First-principles data

reaction Mo((CH3)3CN)2Cl2* → Mo((CH3)3CN)Cl2* + (CH3)3CN* on Mo(110) precovered with 5.7 CH3 per nm², 1.75 nm² cell / harmonic transition-state theory on optB88-vdW//rev-vdW-DF2 (remark: the same calculation in rev-vdW-DF2 missed its lab check on clean surfaces' barriers; the barrier may be too high, as the path starts above the reactants' lowest state; may be too fast, as any rise to the separated fragments isn't counted) / base-10 logarithm of the reaction probability per incident gas molecule at 300 °C, if not blocked by the layer 0.0
the reaction Ru(C2H5)Cp(CO)2* → Ru(cyclo[CCHCHCHCH])(C2H5)(CO)2* + H* on Ru(10-15) precovered with 8.9 O per nm², 1.69 nm² cell / harmonic transition-state theory on RPBE//rev-vdW-DF2 (remark: the layer has a lower arrangement that the search missed; the layer rearranges into a higher form than its reference, and a lower one may exist; the search may have missed a lower arrangement of the layer; may be too fast, as any rise to the separated fragments isn't counted) / base-10 logarithm of the reaction probability per incident gas molecule at 300 °C, if not blocked by the layer -12.3
the reaction HCOOH* → COOH* + H* on Rh(111) precovered with 1.9 (Cp) per nm², 1.57 nm² cell / harmonic transition-state theory on r2SCAN+rVV10//rev-vdW-DF2 (remark: the same calculation in rev-vdW-DF2 missed its lab check on clean surfaces' barriers; any barrier to entering the layer is left out; the slab's lower magnetic state isn't used) / base-10 logarithm of the reaction probability per incident gas molecule at 300 °C, if not blocked by the layer -0.1
reaction Ir(cod)(Cp)* → Ir(cyclo[CCHCHCHCH])(cod)* + H* on Ir(211) precovered with 7.7 CO per nm², 1.82 nm² cell, cod: 1,5-cyclooctadiene / harmonic transition-state theory on r2SCAN+rVV10//rev-vdW-DF2 (remark: the same calculation in rev-vdW-DF2 missed its lab check on clean surfaces' barriers; the saddle has no imaginary mode on a rigid slab; the barrier may be too low, as DFT didn't follow the whole path; any barrier to entering the layer is left out; may be too fast, as any rise to the separated fragments isn't counted) / base-10 logarithm of the reaction probability per incident gas molecule at 300 °C, if not blocked by the layer 0.0